- wurtzite GaN doped with Ti (12.5% of cation sites), charge-compensated by cation vacancies (4.17% of cation sites), zero stress, one Ga40Ti6N48 SQS supercell, coherent switching path through the planar layered-hexagonal structure: LDA (remark: not checked against measurements) polarization reversal barrier 324.4 meV per formula unit, E_reversed − E_initial (dopants fixed in place) 21.5 meV per formula unit, P_sp (half the switching charge along c) 133.9 μC/cm2
- polar orthorhombic Hf0.5Zr0.5O2 (space group Pca2_1) with 12.5% of the cations replaced by Nb and 6.25% of the anions replaced by N, zero pressure, single Hf14Zr14Nb4O60N4 SQS realization, uniform (no nucleation or domain walls) switching through the tetragonal phase: PBEsol (remark: not checked against measurements; the tetragonal structure is distorted) polarization reversal barrier 58.0 meV per formula unit, E_reversed − E_initial (dopants fixed in place) -2.2 meV per formula unit, P_sp (half the switching charge along c) 55.3 μC/cm2
- vacancy-compensated Mn-doped Pca2₁ HfO2, Mn on 6.25% of cation sites and vacancies on 3.12% of O sites, stress-free cell, one SQS of composition Hf30Mn2O62, uniform +P to -P reversal, polar ↔ spacer layers: r2SCAN (remark: not checked against measurements) polarization reversal barrier 72.5 meV per formula unit, E_reversed − E_initial (dopants fixed in place) 38.0 meV per formula unit, P_sp (half the switching charge along c) 46.8 μC/cm2
- vacancy-compensated La-doped Pca2₁ Hf0.5Zr0.5O2, La on 6.25% of cation sites and vacancies on 1.56% of O sites, (111)-oriented film at +3% biaxial strain, single Hf15Zr15La2O63 special quasirandom structure, lowest unconstrained polarization-switching path found for 32 formula units: PBEsol (remark: not checked against measurements) polarization reversal barrier 27.1 meV per formula unit
- polar orthorhombic (Pca21) Hf0.5Zr0.5O2 with Ce on 6.25% of the cation sites, (111) film at 0% biaxial strain, one quasi-random Hf15Zr15Ce2O64 cell, uniform polarization reversal through the tetragonal structure: LDA (remark: not checked against measurements) polarization reversal barrier 45.0 meV per formula unit, E_reversed − E_initial (dopants fixed in place) 2.8 meV per formula unit, P_sp (half the switching charge along c) 53.7 μC/cm2
- wurtzite AlN with Sc on 16.7% of the cation sites, (0001) film at -2% biaxial strain, one quasi-random Al40Sc8N48 cell, uniform polarization reversal through the layered hexagonal structure: HSE06 on r2SCAN+rVV10 geometries (remark: not checked against measurements) polarization reversal barrier 487.8 meV per formula unit
- ZrO2:(Lu,Ta) in the polar Pca2₁ phase, on 12.5% and 12.5% of cation sites respectively, zero external stress, single Zr24Lu4Ta4O64 SQS cell, concerted ferroelectric switching by O migration across the cation layers via Pbcm: PBEsol (remark: not checked against measurements) polarization reversal barrier 134.4 meV per formula unit, E_reversed − E_initial (dopants fixed in place) -0.4 meV per formula unit, P_sp (half the switching charge along c) 66.5 μC/cm2
- ZrO2 in the polar orthorhombic Pca2₁ phase with Y on 12.5% of the cation sublattice, layered by filling adjacent cation planes ⊥ b in turn, and charge-compensating vacancies on 3.12% of O sites, σ = 0, Zr28Y4O62 cell, lowest unconstrained +P → −P path found for 32 f.u.: LDA (remark: not checked against measurements; the polar phase is strongly distorted) polarization reversal barrier 0.5 meV per formula unit
- polar orthorhombic (Pca21) HfO2 with La on 12.5% of the cation sites and F on 6.25% of the anion sites, stress-free, one quasi-random Hf28La4O60F4 cell, uniform polarization reversal with oxygen crossing the cation planes, through Pbcm: r2SCAN (remark: not checked against measurements) polarization reversal barrier 158.1 meV per formula unit, E_reversed − E_initial (dopants fixed in place) 20.9 meV per formula unit, P_sp (half the switching charge along c) 66.2 μC/cm2
- polar orthorhombic (Pca21) Hf0.5Zr0.5O2, (001) film at -3% biaxial strain, one quasi-random Hf16Zr16O64 cell, uniform polarization reversal with the polar and spacer layers swapping roles: r2SCAN+rVV10 (remark: not checked against measurements) polarization reversal barrier 68.5 meV per formula unit, P_sp (half the switching charge along c) 63.9 μC/cm2
- wurtzite-type AlN with magnesium substituted on 8.33% and titanium on 8.33% of the cation sites, biaxially strained (-3%) (0001) film, single Al40Mg4Ti4N48 SQS, coherent polarization reversal through the layered hexagonal phase: HSE06 on r2SCAN+rVV10 geometries (remark: not checked against measurements) polarization reversal barrier 560.5 meV per formula unit
- Sc-doped wurtzite AlN with Sc on 27.1% of cation sites, zero stress, single Al35Sc13N48 SQS, lowest-energy unconstrained switching path found, 48 f.u. reversed: PBEsol (remark: not checked against measurements) polarization reversal barrier 70.0 meV per formula unit
- B4 Ga0.75Sc0.25N with 4.17% cation deficiency and 4.17% nitrogen deficiency in the form of charge-compensating vacancies, zero stress, single Ga34Sc12N46 SQS, lowest-energy unconstrained switching path found, 48 f.u. reversed: HSE06 on r2SCAN+rVV10 geometries (remark: not checked against measurements) polarization reversal barrier 91.2 meV per formula unit
- polar orthorhombic (Pca21) HfO2, (101) film at +2% biaxial strain, lowest unconstrained path found for polarization reversal in 32 formula units: LDA (remark: not checked against measurements) polarization reversal barrier 52.7 meV per formula unit
- wurtzite Al0.67Sc0.33N in which Zn replaces 6.25% of the cations and 2.08% of the N sites are left vacant for charge compensation, zero stress, single Al29Sc16Zn3N47 SQS, lowest-energy unconstrained switching path found, 48 f.u. reversed: LDA (remark: not checked against measurements) polarization reversal barrier 60.1 meV per formula unit
- wurtzite Ga0.75Sc0.25N with Gd on 12.5% of the cation sites, stress-free, one quasi-random Ga30Sc12Gd6N48 cell, uniform polarization reversal through the layered hexagonal structure: r2SCAN+rVV10 (remark: not checked against measurements) polarization reversal barrier 200.7 meV per formula unit, E_reversed − E_initial (dopants fixed in place) 3.8 meV per formula unit
- Pca2_1 HfO2 with 12.5 cat.% Al clustered on adjacent cation sites and compensating V_O on 3.12% of O sites, σ = 0, Hf28Al4O62 cell, lowest unconstrained +P → −P path found for 32 f.u.: r2SCAN+rVV10 (remark: not checked against measurements) polarization reversal barrier 47.2 meV per formula unit
- Sc-doped wurtzite GaN with Sc on 25% of cation sites, (0001)-oriented film at -1% biaxial strain, single Ga36Sc12N48 special quasirandom structure, lowest unconstrained polarization-switching path found for 48 formula units: PBEsol (remark: not checked against measurements) polarization reversal barrier 94.7 meV per formula unit
- HfO2:(La,Nb) in the polar Pca2₁ phase, on 3.12% and 3.12% of cation sites respectively, stress-free cell, one SQS of composition Hf30LaNbO64, uniform +P to -P reversal, polar ↔ spacer layers: r2SCAN (remark: not checked against measurements; another path to the same state is lower) polarization reversal barrier 53.4 meV per formula unit
- vacancy-compensated Y-doped Pca2₁ ZrO2, Y on 6.25% of cation sites and vacancies on 1.56% of O sites, uniform switching with polar-spacer interchange, (001) film, ε_biax = -1%, one quasirandom Zr30Y2O63 cell: r2SCAN+rVV10 (remark: not checked against measurements) polarization reversal barrier 35.6 meV per formula unit, E_reversed − E_initial (dopants fixed in place) 19.6 meV per formula unit, P_sp (half the switching charge along c) 50.4 μC/cm2
- vacancy-compensated Mn-doped Pca2₁ Hf0.5Zr0.5O2, Mn on 6.25% of cation sites and vacancies on 3.12% of O sites, zero stress, single Hf15Zr15Mn2O62 SQS, lowest-energy unconstrained switching path found, 32 f.u. reversed: r2SCAN+rVV10 (remark: not checked against measurements) polarization reversal barrier 32.8 meV per formula unit
- vacancy-compensated Cr-doped Pca2₁ ZrO2, Cr on 6.25% of cation sites and vacancies on 1.56% of O sites, stress-free cell, one SQS of composition Zr30Cr2O63, uniform +P to -P reversal, polar ↔ spacer layers: LDA (remark: not checked against measurements) polarization reversal barrier 32.4 meV per formula unit, E_reversed − E_initial (dopants fixed in place) 16.8 meV per formula unit, P_sp (half the switching charge along c) 48.8 μC/cm2
- vacancy-compensated Y-doped Pca2₁ Hf0.5Zr0.5O2, Y on 12.5% of cation sites and vacancies on 3.12% of O sites, zero external stress, single Hf14Zr14Y4O62 SQS cell, concerted ferroelectric switching by O migration across the cation layers via Pbcm: r2SCAN+rVV10 (remark: not checked against measurements) polarization reversal barrier 167.5 meV per formula unit, E_reversed − E_initial (dopants fixed in place) 21.8 meV per formula unit, P_sp (half the switching charge along c) 70.7 μC/cm2
- wurtzite-type GaN with calcium substituted on 8.33% and zirconium on 8.33% of the cation sites, zero stress, single Ga40Ca4Zr4N48 SQS, lowest-energy unconstrained switching path found, 48 f.u. reversed: PBEsol (remark: not checked against measurements) polarization reversal barrier 85.6 meV per formula unit